Calculated properties

Task: estimate the HISS result for fluorine interstitial in melt-quenched amorphous InGaZnO4 (270 K/ps) (mean across sites, EF at CBM, reservoir ½F2) (remark: a learned potential made the glass; not checked against measurements).
Answer: defect formation energy E^f[X^q] for q = -1 -3.89 eV

Q: What does r²SCAN+rVV10//rev-vdW-DF2 give for adsorbed CH3CH2CH on Mo(110) (remark: the same calculation in rev-vdW-DF2 missed its lab check)?
A: The formation energy (reference species: CH4(g), H2(g)) is 1.38 eV.

Q: What does rev-vdW-DF2 give for C atom adsorbed on Ru(0001) at a N precoverage of 5.9 nm⁻² (A = 1.02 nm²) (remark: this method missed its lab check on clean surfaces)?
A: The formation energy (reference species: CH4(g), H2(g)) is 2.16 eV and the adsorption energy difference from the bare surface (positive if weaker) is 1.06 eV.

Task: estimate the rev-vdW-DF2 result for CH2CHCHC/NiAl(110) with mixed Al/Ni termination (remark: this method missed its lab check).
Answer: formation energy (reference species: CH4(g), H2(g)) 5.00 eV

Task: estimate the r²SCAN+rVV10//rev-vdW-DF2 result for OH(ads) on (Ni,Si)-terminated NiSi(111) with O preadsorbed at 10.4 nm⁻² (A = 1.16 nm²) (remark: the same calculation in rev-vdW-DF2 missed its lab check on clean surfaces; the surface itself rearranges; the layer rearranges into a lower form than its reference; the search may have missed a lower arrangement of the layer; may include a further rebuilding of the surface).
Answer: formation energy (reference species: H2O(g), H2(g)) -1.41 eV and adsorption energy difference from the bare surface (positive if weaker) 0.15 eV

Q: What does RPBE//rev-vdW-DF2 give for the Ir(c-CCHCHCHCH)(C2H4)2 adsorbate on the (111) facet of Ir (remark: the same calculation in rev-vdW-DF2 missed its lab check)?
A: The formation energy (reference species: Ir(s), CH4(g), H2(g)) is 10.78 eV.

Q: What does hybrid DFT (HSE06) give for N on O's site in amorphous In-Ga-Zn oxide (In:Ga:Zn = 1:1:2) (at an O site originally bonded to Ga at 1.80 Å, Ga at 1.88 Å, Zn at 1.96 Å, Fermi level at the conduction band minimum, against ½N2 and ½O2) (remark: a learned potential made the glass; not checked against measurements, and a related check on crystals missed; a single hole may be bound too weakly; one site in one model)?
A: The defect formation energy E^f[X^q] for q = 0 is 4.36 eV.

Q: What does r²SCAN+rVV10//rev-vdW-DF2 give for CH3CH2CH2C surface species on an WSi2(112) slab (tetragonal, Si-terminated) (remark: the same calculation in rev-vdW-DF2 missed its lab check)?
A: The formation energy (reference species: CH4(g), H2(g)) is 2.76 eV.

Task: estimate the DD-PBE0 result for the N_O defect in amorphous Ga2O3 (O site, pre-defect bonds to Ga of 1.83/1.93/1.95 Å, EF = EC, vs. ½N2 and ½O2) (remark: a learned potential made the glass; not checked against measurements, and a related check on crystals missed; a single hole may be bound too weakly; one site in one model).
Answer: defect formation energy E^f[X^q] for q = 0 4.73 eV

Task: estimate the RPBE//rev-vdW-DF2 result for adsorbed CH3CHCHC on Rh(111) (remark: the same calculation in rev-vdW-DF2 missed its lab check).
Answer: formation energy (reference species: CH4(g), H2(g)) 4.51 eV

Q: What does DD-PBE0 give for the self-trapped-hole peroxide state (q = +2) in a-In-Ga-Zn-O with In:Ga:Zn = 1:3:2 (no more than a few Å from an O site at the VB top that originally had Zn–O bonds of 1.90 and 1.91 Å and one In–O bond of 2.06 Å, Fermi level at Ec, defect-free film taken as zero) (remark: a learned potential made the glass; not checked against measurements, and a related check on crystals missed; one site in one model)?
A: The defect formation energy E^f[X^q] for q = +2 is 5.50 eV.